{"compound": "Li2AgPuCl8", "space_group": "P-1", "method": "r2SCAN+rVV10", "hole eff. mass (2° from [1−10]) [mₑ]": 1.0, "mh at 2° to the (001) plane normal [mₑ]": 5.3}
{"compound": "K2BaPb3O8", "space_group": "R3m", "method": "r2SCAN", "effective mass of holes in the a–b plane [mₑ]": 6.8, "hole mass parallel to the c-axis [mₑ]": 15}
{"compound": "Cu2Se2Sr", "space_group": "Fddd, No. 70", "method": "r2SCAN", "mh* (∥ b) [mₑ]": 0.34, "hole mass parallel to the c-axis [mₑ]": 0.59, "hole effective mass along the a axis [mₑ]": 0.66}
{"compound": "C7H8MnN4O3", "space_group": "P-1, No. 2", "method": "r2SCAN+rVV10", "hole eff. mass (10° from [1−10]) [mₑ]": 4.6, "mh* (9° from c) [mₑ]": 7.2, "hole eff. mass (19° from [11−1]) [mₑ]": 18}
{"compound": "GeK3Se3", "space_group": "C2/m, No. 12", "method": "r2SCAN+rVV10", "mh at 7° to the (001) plane normal [mₑ]": 0.64, "mh* (∥ b) [mₑ]": 1.5, "hole effective mass mh* at 7° from [100] [mₑ]": 7.7}
{"compound": "AlBiCl4S", "space_group": "I-4, No. 82", "method": "r2SCAN+rVV10", "effective mass of holes in the a–b plane [mₑ]": 43, "hole mass parallel to the c-axis [mₑ]": 17}
{"compound": "LuRbTe2", "space_group": "P63/mmc, No. 194", "method": "r2SCAN+rVV10", "effective mass of holes in the a–b plane [mₑ]": 0.39, "hole mass parallel to the c-axis [mₑ]": 38}
{"compound": "CsK3Se2", "space_group": "Pmc21", "method": "r2SCAN+rVV10", "hole effective mass along the a axis [mₑ]": 2.2, "hole mass parallel to the c-axis [mₑ]": 3.8, "mh* (∥ b) [mₑ]": 19}
{"compound": "F6NiPdZn", "space_group": "P-31c, No. 163", "method": "r2SCAN+U", "effective mass of holes in the a–b plane [mₑ]": 3.5, "hole mass parallel to the c-axis [mₑ]": 2.5}
{"compound": "C4H12BrP", "space_group": "P63mc, No. 186", "method": "r2SCAN+rVV10", "effective mass of holes in the a–b plane [mₑ]": 44, "hole mass parallel to the c-axis [mₑ]": 10}
{"compound": "C20H28Br2N8", "space_group": "P-1, No. 2", "method": "r2SCAN+rVV10", "hole effective mass along the a axis [mₑ]": 1.3}
{"compound": "C20H23N3O6S2", "space_group": "P1", "method": "r2SCAN+rVV10", "hole effective mass mh* at 10° from [100] [mₑ]": 0.89, "hole effective mass at 5° from the b axis [mₑ]": 6.3}
{"compound": "Br10K4ORu2", "space_group": "I4/mmm, No. 139", "method": "r2SCAN+rVV10", "effective mass of holes in the a–b plane [mₑ]": 1.7}
{"compound": "Ca2AsCl", "space_group": "C2/c", "method": "r2SCAN+rVV10", "mh* (6° from c) [mₑ]": 0.43, "mh* (∥ b) [mₑ]": 1.4, "hole eff. mass (6° from bc-plane normal) [mₑ]": 2.0}
{"compound": "DyHo2Li3Te6", "space_group": "C2/m, No. 12", "method": "r2SCAN+rVV10", "effective mass of holes along c* [mₑ]": 0.37, "mh* (∥ b) [mₑ]": 0.83, "hole effective mass along the a axis [mₑ]": 0.85}
{"compound": "RbGaI2", "space_group": "R-3m", "method": "r2SCAN+rVV10", "effective mass of holes in the a–b plane [mₑ]": 2.2, "hole mass parallel to the c-axis [mₑ]": 19}